compound	system	theory	remark	result
the reaction CH3C(CH2)OH* → CH3C(CH)OH* + H* on Ni(111)	-	RPBE//rev-vdW-DF2	-	barrier height from the adsorbed reactant to the transition state 0.67 eV; apparent activation energy relative to the gas-phase reactant 0.74 eV
O/TiN(111) (1 ML in bulk-continuation N sites, 1/3 of the O present as OH)	F atom (bonded to C; one of 6 alike) of intact adsorbed hexafluoroacetylacetone (enol), θ = 1.08 nm⁻²	r2SCAN ΔSCF on r2SCAN+rVV10 geometries	its lab check passed, but had no case like this; an idealized termination; a bond of the surface opens	F 1s core-level binding energy relative to E_F (calibrated against one experimental peak) 687.97 eV
the reaction NH3* + F* → NH2* + HF* on Si-terminated CoSi2(111)	-	harmonic transition-state theory on optB88-vdW//rev-vdW-DF2	the same calculation in rev-vdW-DF2 missed its lab check on barriers	log10 of the backward rate constant in site⁻¹ s⁻¹ at 300 °C and unit coverages 9.5
a-In–Ga–Zn–O with cation ratio In:Ga:Zn = 2:1:3	Zn atom (bonded to 4 O; 2.10 Å from the defect) at an O vacancy (charge +2; the missing O was bonded to 1 In, 1 Ga and 2 Zn; nearest metals Zn at 2.1 Å, Zn at 2.1 Å, In at 2.4 Å, Ga at 2.6 Å and In at 3.0 Å)	r²SCAN	such values missed their lab check; a learned potential made the glass	QCC C_Q for Zn-67 21.1 MHz; electric-field-gradient (EFG) asymmetry η 0.80